Compound; Space group; System; Method; Computed band gap Eg [eV]
(001) Mg₆Ga₅Al surface; Immm; 12.8 Å film; HSE06; 0.00
(11-20) ordered Mg₀.₄Hg₀.₂Zn₀.₄Se surface; R3m; 6.2 Å film; HSE03; 2.44
Hf6Al2N; Fm-3m; (111) surface, 15.0 Å film; HSE06; 0.00
Cr₂Pt₆B; Fm-3m; -; MS-PBEl; 0.00
(101) TlAlPo₂ surface; I4/mcm; 10.7 Å film; HSE12; 1.38
(10-11) Mg₆PtAg₂ surface; P-3m1; 3.7 Å film; HSE06; 0.00
ZnAlPS; R3m; -; mTASK; 3.66
(100) FePtCu surface; Imm2; 6.7 Å film; HSE06; 0.00